DFT results

[r²SCAN+rVV10] CsEr6CI12 (R-3, #148) (remark: 4f levels left out): calculated band gap = 0.64 eV
[hybrid DFT (HSE06)] RbCo2SbCl8 (R-3, #148): calculated lowest direct bandgap = 3.81 eV, calculated band-gap energy (incl. SOC) = 3.70 eV
[DFT (r2SCAN)] Tl2BiW3O12 (R-3m, #166): g(EF) = 0.16 per eV per atom
[r²SCAN+rVV10 shifted to the HSE06 gap] 3R-Lu2CCl2: calculated optical absorption onset relative to Eg = 0.15 eV, absorption threshold for vertical transitions at α = 10 μm⁻¹ = 1.87 eV, α_direct at λ = 589 nm = 21 per μm, ideal solar cell efficiency η (thickness L = 0.5 μm, direct absorption) = 23.4 %
[DFT (r2SCAN)] BaRhZn4 (Pmma, #51): interband ε2 at 3 eV = 9.2, interband ε2 at 5 eV = 5.3
[r²SCAN+rVV10] Ba2SiP3 (Cmce, #64): EFG Vzz (Si) = -3.97 ×10²¹ V/m², quadrupole asymmetry parameter for silicon = 0.88
[DFT (r2SCAN)] Sc2Pd3Sn (P-3m1, #164): interband ε2 at 0.5 eV = 93, interband ε2 at 0.75 eV = 55, interband ε2 at 1 eV = 42, interband ε2 at 1.25 eV = 25, interband ε2 at 1.5 eV = 12, interband ε2 at 2 eV = 10
[DFT (r2SCAN)] Zr5Ru6Al (Immm, #71): interband ε2 at 3 eV = 23, interband ε2 at 5 eV = 16
[DFT (r2SCAN)] Pd5PtAl6 (Immm): g(EF) = 0.30 per eV per atom
[DFT (r2SCAN)] SrMg5Sn3 (Cmcm, #63): R at λ = 450 nm = 62 %, R at λ = 550 nm = 58 %, R at λ = 633 nm = 57 %, R at λ = 650 nm = 56 %
[DFT (r2SCAN)] Ba3Ga4Ge4 (C2/m, #12): formation enthalpy = -0.53 eV per atom
[r²SCAN+rVV10] Fr2RbTaTe4 (I-42m, #121): n(Te 5p) per atom summed over filled states = 4.8, centroid of the occupied Te 5p PDOS (E_VBM = 0) = -1.17 eV
[r²SCAN+rVV10] ordered LaBiTe0.5Se0.5 (P4mm, #99): average Bader volume of La = 23.0 Å3, average Bader volume of Bi = 33.4 Å3, average Bader volume of Te = 38.6 Å3, average Bader volume of Se = 34.8 Å3
[DFT (r2SCAN)] Dy2TiO5 (Pnma, #62): effective mass of electrons along the crystallographic b axis = 1.6 m_e, electron effective mass along the c axis = 1.8 m_e
[r²SCAN+rVV10] La4SnAs2 (I-42d, #122): La local moment = 0.05 Bohr magnetons
[DFT (r2SCAN)] Y6PdSi2 (P-62m, #189): shear elastic modulus = 31.5 GPa, elastic modulus = 81.8 GPa, transverse contraction ratio = 0.30, theoretical density = 5.02 g/cm^3, incompressibility K = 67.2 GPa, universal anisotropy = 0.40